Task: estimate the DFT (PBE) result for the (001) face of BaSn (#63) (d_slab = 11.8 Å).
Answer: N(E) within ~0.2 eV of E_F 0.677 states/eV per atom